DFT results

1. Cs2K2OsO4 (C2/m), (010) surface, 6.4 Å film: DFT-PBEsol electron affinity 1.12 eV
2. CuPd3Fe (Cmcm, #63), (110)-oriented surface, 7.6 Å film: MS-B86bl (remark: doubtful: it includes the strain energy of another functional's geometry) surface energy 1.86 J/m²
3. AgBa2 (P-3m1, #164): PBEsol+D3(BJ)+SOC density of states within about 0.2 eV of the Fermi level 1.031 states/eV per atom
4. ordered KRhSe1.5S0.5 (Cm, #8): DFT-PBEsol (remark: doubtful) electron effective mass 0.51 electron masses
5. Ga2Al5P4Sb3 (R3m): MACE-MPA-0 (machine-learned potential) bulk modulus 70 GPa
6. Pd14NbSc (P4/mmm, #123), platinum incorporated on the palladium sublattice (Pt(Pd)) (site 2 of 5), 1 in 28: DFT-HSE06 density of states within about 0.4 eV of the Fermi level 0.581 states/eV per atom
7. Zr5S2 (P-1, #2): DFT-r2SCAN lattice constant a 6.184 Å, lattice constant b 6.441 Å, lattice constant c 7.618 Å
8. ZrNiGe (Pnma), (001) surface, 3.6 Å film: r2SCAN+rVV10 surface energy 2.36 J/m²
9. Ca2CdI6 (C2/m), sheet, 2 layers: HISS theoretical band gap 4.13 eV
10. HfCaO3 (Cmcm, #63), lanthanum incorporated on the calcium sublattice (La(Ca)) (4-fold site), 1 in 8: SevenNet-0 (machine-learned potential) substitution energy 0.16 eV
11. Al2Zr2TeSe (P4mm): DFT-PBEsol volume 21.3 Å³ per atom
12. Al4SrO7 (C2/c, #15), sodium incorporated on the aluminum sublattice (Na(Al)) (site 1 of 2), 1 in 8: DFT-HSE06 lattice constant a 13.27 Å, lattice constant b 9.173 Å, lattice constant c 5.499 Å, mean distance from the doped site to its 4 nearest neighbours 2.238 Å, change in volume per atom 2.542 %
13. SrScCuSeTe2 (Cmcm), neutral Cu-on-Se antisite, 36-atom cell, from the pure elements: SevenNet-0+D3(BJ) (machine-learned potential) formation energy 3.09 eV
14. NiPd3 (P63/mmc, #194), (0001)-oriented surface, 8.8 Å film: DFT (LDA) density of states within about 0.2 eV of the Fermi level 2.107 states/eV per atom, spin polarisation near the Fermi level -61.31 %, largest spin moment on one atom 0.898 μB
15. ZnNi6Ru (P4/mmm, #123), neutral hydrogen at an interstitial site (H(i)), 32-atom cell, from the pure elements: optB86b-vdW (remark: doubtful: it includes the strain energy of another functional's geometry) formation energy 0.01 eV
16. Hf2AgLi3Ba4S10 (P1, #1): DFT-r2SCAN hole mass (harmonic mean over directions) 0.831 m_e
17. La4PtAu3Ge8 (Cm): DFT-r2SCAN mean distance from Pt to its 5 nearest neighbours 2.504 Å, mean distance from Au to its 5 nearest neighbours 2.599 Å
18. PdRbCsH4 (P-4n2, #118): BLYP bulk modulus 11 GPa
19. C11b PdTi2, cadmium incorporated on the palladium sublattice (Cd(Pd)), 1 in 9: OFR2 density of states within about 0.4 eV of the Fermi level 0.765 states/eV per atom
20. Ba2Ag3GaAl4 (C222), Ca substituting for Ba, 1 in 6: DFT-PBEsol substitution energy -0.02 eV
21. Hf2Zr3Se4Te6 (Cm), sheet, 1 layer: DFT-r2SCAN theoretical band gap 0.00 eV
22. Ga5AlP2As4 (Cm): DFT-PBEsol volume 21.8 Å³ per atom
23. CaLa2InO (P2/m): DFT-PBEsol density of states within about 0.4 eV of the Fermi level 0.573 states/eV per atom
24. ordered Ca3Mo0.5W0.5O6 (R-3, #148): DFT-HSE06 formation energy -2.83 eV per atom